At the r2SCAN meta-GGA level, RhPd in I41/amd (+1% uniaxial strain along [001]) shows a lattice constant a of 3.842 Å, a lattice constant c of 7.790 Å, a density of 12.09 g/cm³, a mean distance to the nearest neighbour of 2.717 Å, a shortest distance from Pd to its first shell of neighbours of 2.717 Å and a longest distance from Pd to its first shell of neighbours of 2.736 Å.
At the r2SCAN meta-GGA level, BiTiF6 in R-3 (-0.75% uniaxial strain along [0001]) shows a lattice constant a of 5.372 Å, a lattice constant c of 14.90 Å, a density of 4.960 g/cm³, a mean distance to the nearest neighbour of 2.012 Å, a shortest distance from Bi to its first shell of neighbours of 2.278 Å and a longest distance from Bi to its first shell of neighbours of 2.278 Å.
At the DFT (PBEsol) level, CoCuPt<sub>4</sub>Ru<sub>2</sub> in P4/mmm shows a lattice constant a of 3.788 Å, a lattice constant c of 7.638 Å, a density of 16.74 g/cm³, a mean distance to the nearest neighbour of 2.676 Å, a shortest distance from Co to its first shell of neighbours of 2.675 Å and a longest distance from Co to its first shell of neighbours of 2.679 Å.
At the r2SCAN meta-GGA level, Cu<sub>6</sub>Ge in R-3m (pressure: 2 GPa) shows a lattice constant a of 4.061 Å, a lattice constant c of 17.45 Å, a density of 9.075 g/cm³, a mean distance to the nearest neighbour of 2.460 Å, a shortest distance from Ge to its first shell of neighbours of 2.490 Å and a longest distance from Ge to its first shell of neighbours of 2.498 Å.
At the HSE06 hybrid DFT level, Cu<sub>3</sub>NbSe<sub>3</sub>Te in R3m shows a lattice constant a of 8.291 Å, a lattice constant c of 9.833 Å, a density of 5.514 g/cm³ and a mean distance to the nearest neighbour of 2.460 Å.
At the r2SCAN meta-GGA level, YIn2Ga2N5 in Immm shows a lattice constant a of 3.177 Å, a lattice constant b of 4.671 Å, a lattice constant c of 15.91 Å, a density of 7.425 g/cm³ and a mean distance to the nearest neighbour of 2.199 Å.
According to r2SCAN meta-GGA, CoCrF<sub>6</sub> in R-3 has a lattice constant a of 4.928 Å, a lattice constant c of 13.23 Å, a density of 4.026 g/cm³ and a mean distance to the nearest neighbour of 1.881 Å.
According to DFT (PBEsol), AlB2-type chromium diboride (under uniaxial strain of -1% in the [0001] direction) has a lattice constant a of 2.993 Å, a lattice constant c of 2.856 Å, a density of 5.517 g/cm³, a mean distance to the nearest neighbour of 1.899 Å, a shortest distance from B to its first shell of neighbours of 1.728 Å and a longest distance from B to its first shell of neighbours of 1.728 Å. Measurements on unstrained CrB2 (AlB2 type, P6/mmm) find a = 2.97, c = 3.074 Å. Measurements on unstrained CrB2 (P6/mmm) find a density of 5.22 g/cm³ (pycnometry).